First-principles data

amorphous InGaZnO4 of low density (4.75 g/cm³), O atom (bonded to 1 In and 2 Ga; 3.88 Å from the defect) at an O vacancy holding one H (charge +1; as H on metal; the missing O was bonded to 2 In and 1 Zn; nearest metals In at 1.7 Å, In at 2.4 Å, Ga at 3.1 Å, Zn at 3.3 Å and In at 3.6 Å) by HSE06 on r2SCAN geometries (remark: such values missed their lab check; a learned potential made the glass) → electric quadrupole coupling constant C_Q of the O-17 nucleus 5.57 MHz
amorphous In-Ga-Zn-O (In:Ga:Zn = 1:3:6), O atom (bonded to 3 Zn; 2.76 Å from the defect) at an O vacancy holding two H (charge +2; as one H on metal and a hydroxyl; the missing O was bonded to 1 In, 1 Ga and 1 Zn; nearest metals Ga at 2.1 Å, Zn at 2.5 Å, In at 2.7 Å, Zn at 3.3 Å and Ga at 3.5 Å) by HSE06 on r2SCAN geometries (remark: such values missed their lab check; a learned potential made the glass) → electric quadrupole coupling constant C_Q of the O-17 nucleus 4.59 MHz
amorphous form of In2O3, O atom (bonded to 3 In; 3.89 Å from the defect) at interstitial H (charge +1; as a hydroxyl; nearest metals In at 2.7 Å, In at 2.7 Å, In at 2.8 Å, In at 3.1 Å and In at 3.3 Å) by HSE06 on r2SCAN geometries (remark: such values missed their lab check; a learned potential made the glass; includes a lasting rearrangement of the glass) → electric quadrupole coupling constant C_Q of the O-17 nucleus -5.32 MHz
amorphous In-Ga-Zn-O (In:Ga:Zn = 5:1:6), O atom (bonded to 1 In and 3 Zn; 3.13 Å from the defect) at interstitial H (charge -1; as a hydroxyl; nearest metals Zn at 2.4 Å, Ga at 2.5 Å, Zn at 2.6 Å, In at 2.8 Å and In at 3.0 Å) by DFT (r2SCAN) (remark: such values missed their lab check; a learned potential made the glass; it may ionize in a larger cell; metals trap two of the electrons, and in HSE06 such forms are almost never as stable as charge +1) → electric quadrupole coupling constant C_Q of the O-17 nucleus -2.99 MHz, electric-field-gradient (EFG) asymmetry η 0.39
amorphous In-Ga-Zn-O (In:Ga:Zn = 1:1:4), O atom (bonded to 1 In, 1 Ga and 1 Zn at 1.82 to 2.21 Å), pristine structure from quench run 2 by DFT (r2SCAN) (remark: such values missed their lab check; a learned potential made the glass) → electric quadrupole coupling constant C_Q of the O-17 nucleus 5.28 MHz, electric-field-gradient (EFG) asymmetry η 0.60
amorphous Ga-Zn-O with Ga:Zn = 1:5, O atom (bonded to 3 Zn; 3.54 Å from the defect) at interstitial H (charge +1; as a hydroxyl; nearest metals Ga at 2.3 Å, Zn at 2.6 Å, Ga at 2.7 Å, Zn at 2.9 Å and Zn at 3.1 Å) by DFT (r2SCAN) (remark: such values missed their lab check; a learned potential made the glass) → electric quadrupole coupling constant C_Q of the O-17 nucleus 4.23 MHz, electric-field-gradient (EFG) asymmetry η 0.67
amorphous In-Ga-Zn-O (In:Ga:Zn = 10:1:1), O atom (bonded to 2 In and 2 Ga at 1.93 to 2.22 Å), pristine structure from quench run 3 by HSE06 on r2SCAN geometries (remark: such values missed their lab check; a learned potential made the glass; the sign means little, as η is near 1) → electric quadrupole coupling constant C_Q of the O-17 nucleus -1.54 MHz
amorphous Ga-Zn-O with Ga:Zn = 1:1, O atom (bonded to 2 Ga and 1 Zn; 2.98 Å from the defect) at an O vacancy holding one H (charge +1; as H on metal; the missing O was bonded to 3 Ga; nearest metals Ga at 1.7 Å, Ga at 2.0 Å, Ga at 2.7 Å, Zn at 3.2 Å and Zn at 3.2 Å) by LAK on r2SCAN geometries (remark: such values missed their lab check; a learned potential made the glass) → electric quadrupole coupling constant C_Q of the O-17 nucleus 4.55 MHz
amorphous In-Ga-Zn oxide (In:Ga:Zn = 2:1:1), O atom (bonded to 1 In and 2 Ga at 1.85 to 2.16 Å), defect-free, quenched sample 5 by DFT (r2SCAN) (remark: such values missed their lab check; a learned potential made the glass; the sign means little, as η is near 1) → electric quadrupole coupling constant C_Q of the O-17 nucleus 5.17 MHz, electric-field-gradient (EFG) asymmetry η 0.93
amorphous In-Ga oxide (In:Ga = 1:1), O atom (bonded to 2 In and 2 Ga; 2.68 Å from the defect) at interstitial H (charge -1; as H on metal; nearest metals In at 1.8 Å, Ga at 2.3 Å, Ga at 2.9 Å, In at 3.0 Å and Ga at 3.2 Å) by DFT (r2SCAN) (remark: such values missed their lab check; a learned potential made the glass; usually not the lowest form at this charge) → electric quadrupole coupling constant C_Q of the O-17 nucleus 3.25 MHz, electric-field-gradient (EFG) asymmetry η 0.38
amorphous In-Zn-O with In:Zn = 1:5, O atom (bonded to 2 In and 2 Zn at 2.00 to 2.23 Å), pristine structure from quench run 1 by HSE06 on r2SCAN geometries (remark: such values missed their lab check; a learned potential made the glass) → electric quadrupole coupling constant C_Q of the O-17 nucleus -1.67 MHz
amorphous In-Zn-O with In:Zn = 1:1, O atom (bonded to 1 In and 3 Zn at 1.95 to 2.24 Å), pristine structure from quench run 2 by r2SCAN with semicore states (remark: such values missed their lab check; a learned potential made the glass) → electric quadrupole coupling constant C_Q of the O-17 nucleus 2.73 MHz
amorphous In-Ga-Zn-O (In:Ga:Zn = 3:2:1), O atom (bonded to 1 In and 2 Ga; 3.90 Å from the defect) at interstitial H (charge -1; as H on metal; nearest metals Ga at 1.8 Å, In at 2.0 Å, Zn at 2.4 Å, In at 2.5 Å and Ga at 2.8 Å) by LAK on r2SCAN geometries (remark: such values missed their lab check; a learned potential made the glass; usually not the lowest form at this charge; includes a lasting rearrangement of the glass) → electric quadrupole coupling constant C_Q of the O-17 nucleus 3.27 MHz
amorphous In-Ga-Zn-O (In:Ga:Zn = 2:2:1), O atom (bonded to 3 In; to 2 In and 1 Zn without the defect; 3.79 Å from the defect) at interstitial H (charge -1; as a hydroxyl; nearest metals Ga at 2.4 Å, Zn at 2.4 Å, Ga at 2.6 Å, In at 2.8 Å and Zn at 2.9 Å) by LAK on r2SCAN geometries (remark: such values missed their lab check; a learned potential made the glass; it may ionize in a larger cell; metals trap two of the electrons, and in HSE06 such forms are almost never as stable as charge +1) → electric quadrupole coupling constant C_Q of the O-17 nucleus 4.34 MHz
amorphous In-Ga-Zn-O (In:Ga:Zn = 5:1:3), O atom (bonded to 1 In and 2 Ga; 2.95 Å from the defect) at an O vacancy (charge 0; the missing O was bonded to 2 In, 1 Ga and 1 Zn; nearest metals Ga at 1.8 Å, In at 2.1 Å, In at 2.1 Å, Zn at 2.5 Å and Ga at 3.5 Å) by LAK on r2SCAN geometries (remark: such values missed their lab check; a learned potential made the glass) → electric quadrupole coupling constant C_Q of the O-17 nucleus 5.19 MHz
amorphous In-Zn-O with In:Zn = 1:3, O atom (bonded to 1 In and 3 Zn; 2.94 Å from the defect) at an O vacancy holding one H (charge -1; as H on metal; the missing O was bonded to 3 In and 1 Zn; nearest metals In at 1.7 Å, Zn at 2.0 Å, Zn at 2.2 Å, Zn at 2.7 Å and Zn at 3.0 Å) by DFT (r2SCAN) (remark: such values missed their lab check; a learned potential made the glass; it may ionize in a larger cell; metals trap two of the electrons, and in HSE06 such forms are almost never as stable as charge +1) → electric quadrupole coupling constant C_Q of the O-17 nucleus 4.09 MHz, electric-field-gradient (EFG) asymmetry η 0.87
amorphous In-Zn-O with In:Zn = 1:2, O atom (bonded to 2 In and 2 Zn; to 3 In and 2 Zn without the defect; 3.39 Å from the defect) at an O vacancy holding two H (charge 0; as two H on metals; the missing O was bonded to 4 In; nearest metals In at 2.3 Å, In at 2.6 Å, In at 2.6 Å, In at 2.8 Å and Zn at 3.0 Å) by HSE06 on r2SCAN geometries (remark: such values missed their lab check; a learned potential made the glass) → electric quadrupole coupling constant C_Q of the O-17 nucleus 1.40 MHz
amorphous In-Ga-Zn oxide (In:Ga:Zn = 3:1:2), O atom (bonded to 3 In and 1 Zn at 2.06 to 2.24 Å), defect-free, quenched sample 1 by LAK on r2SCAN geometries (remark: such values missed their lab check; a learned potential made the glass; the sign means little, as η is near 1) → electric quadrupole coupling constant C_Q of the O-17 nucleus 1.19 MHz
amorphous In-Ga-O with In:Ga = 1:5, O atom (neighbours Ga at 1.93 Å (which has 6 O), Ga at 1.99 Å (5 O), Ga at 2.16 Å (5 O), Ga at 2.20 Å (3 O); 2.96 Å from the defect) at an O vacancy holding one H (charge -1; as H on metal; the missing O was bonded to 1 In and 3 Ga; nearest metals Ga at 1.5 Å, Ga at 2.1 Å, Ga at 2.1 Å, In at 2.3 Å and In at 3.5 Å) by HSE06 on r2SCAN geometries (remark: such values missed their lab check; a learned potential made the glass; metals trap two of the electrons, and in HSE06 such forms are almost never as stable as charge +1) → electric quadrupole coupling constant C_Q of the O-17 nucleus -3.38 MHz, electric-field-gradient (EFG) asymmetry η 0.20
amorphous In-Ga-Zn-O (In:Ga:Zn = 4:1:1), O atom (bonded to 3 In and 1 Zn at 2.10 to 2.26 Å), pristine structure from quench run 3 by r2SCAN with semicore states (remark: such values missed their lab check; a learned potential made the glass) → electric quadrupole coupling constant C_Q of the O-17 nucleus 2.41 MHz
amorphous In-Ga-Zn-O (In:Ga:Zn = 2:3:1), O atom (bonded to 2 In and 2 Zn; 3.19 Å from the defect) at an O vacancy holding two H (charge 0; as two H on metals; the missing O was bonded to 2 In, 1 Ga and 1 Zn; nearest metals In at 1.8 Å, Ga at 2.1 Å, Zn at 2.4 Å, In at 2.4 Å and In at 3.4 Å) by LAK on r2SCAN geometries (remark: such values missed their lab check; a learned potential made the glass) → electric quadrupole coupling constant C_Q of the O-17 nucleus 1.43 MHz
amorphous In-Ga-Zn oxide (In:Ga:Zn = 1:1:2), O atom (bonded to 2 Ga; to 1 In and 2 Ga without the defect; 2.71 Å from the defect) at an O vacancy holding one H (charge -1; as H on metal; the missing O was bonded to 1 In, 1 Ga and 2 Zn; nearest metals Zn at 2.0 Å, Ga at 2.0 Å, In at 2.1 Å, Zn at 2.3 Å and Zn at 3.4 Å) by DFT (r2SCAN) (remark: such values missed their lab check; a learned potential made the glass; it may ionize in a larger cell; metals trap two of the electrons, and in HSE06 such forms are almost never as stable as charge +1) → electric quadrupole coupling constant C_Q of the O-17 nucleus -4.65 MHz, electric-field-gradient (EFG) asymmetry η 0.77
amorphous In-Ga-O with In:Ga = 1:2, O atom (bonded to 1 In and 2 Ga; 3.16 Å from the defect) at an O vacancy holding one H (charge +1; as H on metal; the missing O was bonded to 1 In and 3 Ga; nearest metals Ga at 2.1 Å, Ga at 2.1 Å, In at 2.2 Å, Ga at 2.4 Å and Ga at 3.2 Å) by LAK on r2SCAN geometries (remark: such values missed their lab check; a learned potential made the glass) → electric quadrupole coupling constant C_Q of the O-17 nucleus 4.55 MHz
amorphous In-Zn oxide (In:Zn = 2:1), O atom (bonded to 4 In; 3.02 Å from the defect) at an O vacancy holding two H (charge 0; as two H on metals; the missing O was bonded to 2 In and 2 Zn; nearest metals In at 2.1 Å, Zn at 2.2 Å, Zn at 2.3 Å, In at 2.3 Å and Zn at 3.3 Å) by LAK on r2SCAN geometries (remark: such values missed their lab check; a learned potential made the glass) → electric quadrupole coupling constant C_Q of the O-17 nucleus -2.23 MHz
amorphous In-Ga-Zn-O (In:Ga:Zn = 4:2:3), O atom (bonded to 2 In, 1 Ga and 1 Zn; 3.85 Å from the defect) at interstitial H (charge -1; as H on metal; nearest metals In at 1.9 Å, In at 1.9 Å, Zn at 3.5 Å, Zn at 3.5 Å and In at 3.6 Å) by DFT (r2SCAN) (remark: such values missed their lab check; a learned potential made the glass; usually not the lowest form at this charge; includes a lasting rearrangement of the glass) → electric quadrupole coupling constant C_Q of the O-17 nucleus 1.80 MHz, electric-field-gradient (EFG) asymmetry η 0.52
amorphous In-Ga-O with In:Ga = 2:1, O atom (bonded to 2 In and 1 Ga; 3.28 Å from the defect) at an O vacancy (charge 0; the missing O was bonded to 1 In and 2 Ga; nearest metals In at 1.7 Å, Ga at 1.8 Å, Ga at 2.5 Å, Ga at 3.3 Å and In at 3.4 Å) by DFT (r2SCAN) (remark: such values missed their lab check; a learned potential made the glass; includes a lasting rearrangement of the glass) → electric quadrupole coupling constant C_Q of the O-17 nucleus 6.04 MHz, electric-field-gradient (EFG) asymmetry η 0.05